First-principles data

* Y2Te3 (P-3m1, trigonal): PBE volume per atom 38 A^3/atom
* CrVAs2O6 (P-31c): r2SCAN+rVV10 volume per atom 13 A^3/atom